[LDA] wz-AlN:Ca,Ti with 8.33% Ca and 8.33% Ti as percentages of all cation sites, (0001) film at -2% biaxial strain, one quasi-random Al40Ca4Ti4N48 cell, single domain (remark: the same calculation in r2SCAN+rVV10 missed its lab check): piezoelectric charge constant d33,f of a clamped film, perpendicular to the film plane = 4.16 pm/V
[DD-RSH-CAM] alpha-CaF₂, As(F) (remark: a charge may not be stable): zero-phonon transition energy for electron capture by the q = +3 defect = 6.79 eV, Franck–Condon relaxation energy on electron trapping by the +3 charge state = 2.41 eV, free-to-bound emission peak (radiative electron capture, initial q = +3) = 4.38 eV, emission linewidth at 300 K for electron capture by the +3 charge state = 0.92 eV
[GGA-PBEsol] substitutional Mg on Cu sites at the θ-CuAl₂ (101)[010] symmetric tilt boundary, 1.08 solute atoms per nm² (remark: not checked against measurements; a lower structure of the clean boundary exists): most-stable-site segregation energy, bulk CuAl₂ same-site reference, negative when bound = -0.23 eV
[RPBE//r2SCAN+rVV10] bare tungsten(110), reaction Hf(NMe2)4 → C8H23HfN4* + H* (by C-H scission; Hf(NMe2)4 = tetrakis(dimethylamido)hafnium), 1.13 nm² cell (remark: not checked against measurements): reaction energy to the adsorbed products, relative to the separated reactants = -0.83 eV
[PBE0-D3(BJ)/SMD//B3LYP-D4] the aqueous cleavage of the Si-F bond of SiF3-F by H3PO4, 3 further explicit waters, etchant at 1 mol/L, associative path (remark: this method missed its lab check): Gibbs free energy of the product complex relative to the separated reactants at 25 °C = 13.0 kJ/mol
[r²SCAN] wurtzite AlN, diffusion of interstitial molybdenum, path: the lowest for long-range travel within one plane, charge +2 (remark: the supercell may bias an open shell's anisotropy; not checked against measurements): activation energy for migration under hydrostatic strain, volume change -1.5% = 2.272 eV, activation energy for migration under hydrostatic strain, volume change +1.5% = 2.254 eV, hopping barrier for (001) biaxial strain of -2% = 2.118 eV, hopping barrier for (001) biaxial strain of +2% = 2.405 eV, migration energy at -1% strain under uniaxial stress along [100], most favorable orientation = 2.235 eV, migration energy at +1% strain under uniaxial stress along [100], most favorable orientation = 2.293 eV
[HSE06 ΔSCF] amorphous InGaZnO₄ capped with amorphous HfO₂, O atom (bonded to 1 Ga at 1.81 Å, 1 Zn at 1.98 Å and 1 In at 2.11 Å; 6.5 Å into the amorphous InGaZnO4 from the interface) in a stack (remark: atoms' shifts narrowly missed their lab check; one small model of the interface): O 1s BE shift (reference: mean peak position inside the amorphous InGaZnO₄ film) = 0.18 eV
[ωB97M(2) with measured sublimation enthalpies and rev-vdW-DF2's formation energy of the solid] reaction 6 Al(CH3CH(CH2)CH3)3(g) + Ru(C6H6)(chd)(g) → RuAl6(s) + chd(g) + C6H6(g) + 17/2 CH3CH(CH3)CH3(g) + 19/2 CH3C(CH2)CH3(g) + 1/2 H2(g), chd: 1,3-cyclohexadiene (remark: the same calculation in ωB97M-V missed its lab check): ΔHr at 298 K = -1.09 eV